Simulation summary

[r²SCAN] trigonal RbLiZnO2 (P3m1, No. 156): electron effective mass m* = 0.32 m₀
[optB88-vdW] trigonal Na2TeI6 (P-31m, No. 162) (remark: without LO-TO splitting): ω_max(Γ) = 181 cm⁻¹
[GGA-PBEsol] Zr4PdAg3 (P4/mmm): softest optical mode frequency at q = 0 (negative if unstable) = 53.66 cm⁻¹, e-ph resistivity at 300 K (I ∥ ab) = 22.52 μΩ·cm, 300 K lattice-scattering resistivity along c = 37.72 μΩ·cm, e-ph coupling constant = 0.742, electron mean free path (EMFP) at 300 K = 3.469 nm
[GGA-PBEsol] tetragonal Hf2RhAu3 (P4mm, No. 99): atomic volume = 17 A^3/atom
[r²SCAN] tetragonal PbSiS4 (I-4, No. 82), on the lattice of GeSiS4: average nearest-neighbour interatomic distance = 2.174 Å, ⟨dNN⟩ (Pb site, 4-fold coordination) = 2.509 Å
[HSE06+BSE] tetragonal Lu2CrO6 (I-42m, No. 121) (remark: doubtful): binding energy E_bind of the lowest momentum-direct exciton = 1.670 eV, lowest optically allowed excitonic transition energy = 2.614 eV
[r²SCAN] In4AlPSb4 (R3m): density of states within about 0.2 eV of the Fermi energy = 0.030 states/eV per atom
[HSE] cubic Ba4O3 (P-43m, No. 215), +3.6% biaxial strain in the (111) plane: softest optical mode frequency at q = 0 (negative if unstable) = 77.46 cm⁻¹
[MACE-MPA-0 (machine-learned potential)] orthorhombic Ta2Ti2Ir3Rh (Fmmm, No. 69): Hill-averaged shear modulus GH = 71.28 GPa, Young's modulus (Voigt–Reuss–Hill average) = 193.1 GPa, Hill-averaged Poisson ratio = 0.354, longitudinal wave speed cL in a polycrystal = 4.557 km/s, transverse elastic wave velocity in the polycrystal = 2.165 km/s, Debye temperature (elastic) = 290.7 K
[GGA-PBEsol] Mg2Zn2S3Se (P3m1), +2% uniaxial strain along [11-20]: elastic strain energy = 1.672 meV/atom, uniaxial stress (tension positive) = 1.225 GPa
[r²SCAN] AgCuAlTe3 (P1), on the lattice of AgMnAlTe3: average nearest-neighbour interatomic distance = 2.666 Å, ⟨dNN⟩ (Cu site, 4-fold coordination) = 2.632 Å
[TM] rhombohedral TiTa4 (R-3m, No. 166): density of states within about 0.2 eV of the Fermi energy = 1.545 states/eV per atom
[PET-MAD-S 1.6 (machine-learned potential)] monoclinic Li2Ga2Se3Te (C2, No. 5) (remark: without LO-TO splitting): ω_max(Γ) = 343 cm⁻¹
[PET-OMat-S (machine-learned potential)] tetragonal NbCdGa2 (P4/mmm, No. 123), on the lattice of HfCdGa2 (remark: without LO-TO splitting): ω_max(Γ) = 184 cm⁻¹
[GGA-PBEsol] trigonal RuSeF (P3m1, No. 156), on the lattice of RuSF (remark: doubtful: the run may have ended in a false, metastable or unconverged electronic or spin state): density of states within about 0.2 eV of the Fermi energy = 1.736 states/eV per atom, average electron speed at the Fermi level = 1.193 10⁵ m/s, largest local spin magnetic moment μ_spin = 0.000 Bohr magnetons
[HSE] NbIrCo2 (P4/mmm), -1.6% biaxial strain in the (110) plane (remark: without LO-TO splitting): ω_max(Γ) = 282 cm⁻¹
[GGA-PBEsol] tetragonal TbCo2B2 (I4/mmm, No. 139) (remark: not the ground state; without LO-TO splitting): ω_max(Γ) = 606 cm⁻¹
[MACE-MPA-0 (machine-learned potential)] hexagonal BaCdSe2 (P6_3/mmc, No. 194): formation energy per atom = -1.2 eV/atom
[MACE-MPA-0 (machine-learned potential)] tetragonal AgLaSn (P4/nmm, No. 129): formation energy per atom = -0.6 eV/atom
[GGA-PBEsol] orthorhombic Ga3PAsSb (C222, No. 21): transverse elastic wave velocity in the polycrystal = 2.809 km/s, Debye temperature (elastic) = 323.6 K
[r²SCAN] sinoite (disilicon dinitride oxide), +2.25% shear strain between [001] and [100]: εs = 6; vs lab value: Si2N2O (Cmc21): static permittivity = 6.1 (ceramic, sintered with lithium oxide additive)
[PBEsol+SOC] rhombohedral InB3Sb4 (R3m, No. 160), at 10 GPa: density of states within about 0.2 eV of the Fermi energy = 0.274 states/eV per atom
[SOGGA] tetragonal Ni2PtMn (P4/mmm, No. 123): softest optical mode frequency at q = 0 (negative if unstable) = 167.3 cm⁻¹
[HSEsol] monoclinic Ga2AlP2Sb (Cm, No. 8), on the lattice of Ga2AlP2As: calculated Eg (direct) = 1.203 eV
[r²SCAN] Ta2SiC (P63/mmc): density of states within about 0.2 eV of the Fermi energy = 0.310 states/eV per atom
[HISS+SOC] Ti4PAsBiSb (P2/m), -3% biaxial strain in the (001) plane: density of states within about 0.2 eV of the Fermi energy = 0.386 states/eV per atom, elastic strain energy = 20.39 meV/atom, mean biaxial stress (tension positive) = -5.771 GPa
[HSE] orthorhombic In3Ga3As2Bi4 (Pmm2, No. 25) (remark: doubtful: it includes the strain energy of another functional's geometry): formation energy per atom = -0.1 eV/atom
[PBE0] monoclinic HfSn2GeO8 (C2/m, No. 12), on the lattice of HfTi2GeO8: calculated Eg (direct) = 5.515 eV
[r²SCAN] rhombohedral NaAg2AlF6 (R-3, No. 148) (remark: doubtful): directionally averaged hole effective mass (harmonic mean) = 5.353 m₀
[DFT-LDA] hexagonal CdPbSSe (P-6m2, No. 187), on the lattice of MgPbSSe: softest optical mode frequency at q = 0 (negative if unstable) = 38.01 cm⁻¹
[r²SCAN] orthorhombic Y2Ni2Ga (Immm, No. 71), +0.75% biaxial strain in the (001) plane: distance from Ni to its farthest first-shell neighbor = 2.953 Å, lattice strain perpendicular to the (001) planes = -0.794 %
[PET-OMAD-S (machine-learned potential)] CdGePAs (R3m): formation energy per atom = 0.0 eV/atom